First-principles data

At the HSE06 ΔSCF level, a Ge atom (bonded to 3 Si at 2.42 to 2.71 Å and 1 Ge at 2.44 Å; 3.5 Å from the defect's centre; 6.5 Å into the Si0.75Ge0.25 from the other interface) at a Si vacancy (charge -2; 8.9 Å into the Si0.75Ge0.25 from the interface) in a stack of SiO2 on Si0.75Ge0.25(001) strained to Si (remark: atoms' shifts narrowly missed their lab check; one small model of the interface; the alloy is an ordered stand-in) shows a ΔBE(Ge 2p) vs. the interior average of defect-free Si₀.₇₅Ge₀.₂₅ of -0.96 eV.
According to HSE06 ΔSCF on r2SCAN geometries, a Pd_Si center in zinc-blende SiGe (space group F4̄3m, #216) (an ordered alloy, charge -2, atom: Ge with 3 Si at 2.35 to 2.40 Å and 1 Pd at 2.39 Å, 2.4 Å from the defect) (remark: such values missed their lab check; the ground state's spin is unsure; one k-point can split like atoms by about 0.3 eV) has a ΔBE(Ge 2p) vs. defect-free bulk of -1.28 eV.
According to r2SCAN ΔSCF, Ge on Si's site in Si2N2O (space group Cmc21) (charge -2, atom: Ge with 1 O at 1.83 Å and 2 N at 2.03 to 2.04 Å, part of the defect) (remark: such values missed their lab check; metastable, as the same atoms form a lower defect) has a Ge 2p BE shift referenced to the germanium-on-silicon defect with charge 0 of -3.19 eV, an initial-state component of the Ge 2p XPS chemical shift, referenced to germanium substituting for silicon in the 0 charge state of -3.11 eV and a final-state contribution to the Ge 2p core-level shift relative to Ge on the Si site in charge state 0 of -0.08 eV.
According to PBEsol ΔSCF on r2SCAN geometries, the (Ge_Al + Mg_Al) complex in α-Al₂O₃ (space group R3̄c, #167) (charge 0, atom: Ge with 6 O at 1.88 to 1.92 Å, part of the defect) (remark: such values missed their lab check) has a Ge 2p BE shift referenced to the germanium-on-aluminum defect with charge +1 of -0.54 eV.
At the HSE06 ΔSCF level, a Ge atom (bonded to 3 Si at 2.40 to 2.54 Å; 2.1 Å from the defect's centre; 2.1 Å into the Si0.5Ge0.5 from the interface) at a Si vacancy (charge 0; 0.7 Å into the Si0.5Ge0.5 from the interface) in a stack of Si₀.₅Ge₀.₅ biaxially strained to match the underlying Si(001) substrate (remark: atoms' shifts narrowly missed their lab check; one small model of the interface) shows a Ge 2p binding energy shift with respect to the same atom without the defect of -0.12 eV.
According to r2SCAN ΔSCF on HSE06 geometries, a Ge atom (bonded to 4 Ge at 2.43 to 2.48 Å; 3.3 Å from the defect's centre; 5.0 Å into the Ge from the interface) at interstitial H (charge +1; 7.3 Å into the Ge from the interface) in a stack of GeO₂/Ge(001) (remark: atoms' shifts narrowly missed their lab check; one small model of the interface) has a Ge 2p binding energy shift with respect to the average in the interior of defect-free germanium of 0.33 eV.
According to PBEsol ΔSCF on r2SCAN geometries, Bi on Ge's site next to interstitial H in diamond-cubic Ge (space group Fd-3m) (at the measured lattice, charge 0, atom: Ge with 1 H at 1.59 Å, 3 Ge at 2.42 Å and 1 Bi at 3.02 Å, 1.6 Å from the defect) (remark: such values missed their lab check; one k-point can split like atoms by about 0.3 eV) has a ΔBE(Ge 2p) vs. defect-free bulk of -0.18 eV.
According to r2SCAN ΔSCF, the (Ge_Y + Zr_Y) complex in bixbyite Y₂O₃ (charge -2, on the Y site with 6 O at 2.25 to 2.33 Å and the Y site with 6 O at 2.28 Å, atom: Ge with 2 O at 1.99 to 2.04 Å, part of the defect) (remark: such values missed their lab check) has a Ge 2p BE shift referenced to the germanium-on-yttrium defect with charge +1 of -3.92 eV, an initial-state component of the Ge 2p XPS chemical shift, referenced to germanium substituting for yttrium in the +1 charge state of -3.20 eV and a final-state contribution to the Ge 2p core-level shift relative to Ge on the Y site in charge state +1 of -0.72 eV.